Simulation summary

| Compound | Space group | System | Theory | Remark | Result |
|---|---|---|---|---|---|
| BCr₃O₉Te | P6₃ | - | DFT-r2SCAN | - | largest spin moment on one atom 2.910 μB |
| wurtzite OZn | P6₃mc | +0.75% uniaxial strain along [11-20] | PET-OMat-S+D3(BJ) (machine-learned potential) | - | energy relative to the unstrained cell 0.261 meV/atom; uniaxial stress, positive in tension 0.884 GPa |
| AlLiP₂Pb | Pmmm | - | PET-OMAD-S (machine-learned potential) | doubtful: it relaxed to a cell whose proportions differ from the given one's by over 8%; without LO-TO splitting | highest zone-center phonon frequency 451 cm-1 |
| ordered PbHf₀.₅Ti₀.₅O₃ | Fm3̄m | +0.75% biaxial strain in the (001) plane | SevenNet-l3i5 (machine-learned potential) | - | volume 14 Å³/atom |
| PtSe₈Sn₃ | P3̄m1 | - | r²SCAN+rVV10 | - | lattice constant a 3.801 Å; lattice constant c 24.06 Å; density 6.524 g/cm³; mean distance to the nearest neighbour 2.665 Å; shortest distance from Sn to its first shell of neighbours 2.708 Å; longest distance from Sn to its first shell of neighbours 2.710 Å |
| YbS | Fm-3m | on the lattice of YbSe | HSE06+SOC | - | calculated smallest direct gap 1.078 eV |
| Cd3MgCu2O6 | P31m | - | PET-OMat-S (machine-learned potential) | - | elastic constant C44 15.11 GPa; Poisson's ratio (Hill average) 0.410; longitudinal speed of sound in a polycrystal 4.645 km/s; transverse speed of sound in a polycrystal 1.813 km/s; elastic Debye temperature 251.5 K |
| AlIn₂P₂Sb | Imm2 | - | DFT-r2SCAN | doubtful: it includes the strain energy of another functional's geometry | formation energy -0.3 eV/atom |
| CoFe₂Rh | Cmmm | - | DFT-PBEsol | - | lattice constant a 5.729 Å; lattice constant b 11.66 Å; lattice constant c 2.866 Å; density 9.491 g/cm³; mean distance to the nearest neighbour 2.467 Å; shortest distance from Rh to its first shell of neighbours 2.528 Å |
| Cd₂O₇Ta₂ | Fd3̄m | +1.5% biaxial strain in the (001) plane | CHGNet 0.3.0 (machine-learned potential) | - | energy relative to the unstrained cell 4.785 meV/atom; mean in-plane stress, positive in tension 3.800 GPa |
| LaRhGe3 | I4mm | +2% biaxial strain in the (001) plane | DFT-r2SCAN | - | volume 20 Å³/atom |
| AlAsIn₂P₂ | P3m1 | - | GFN1-xTB (tight binding) | - | shear modulus (Hill average) 21.57 GPa; Young's modulus (Hill average) 58.18 GPa; elastic constant C11 101.1 GPa; elastic constant C12 53.34 GPa; elastic constant C13 44.14 GPa; elastic constant C33 93.64 GPa |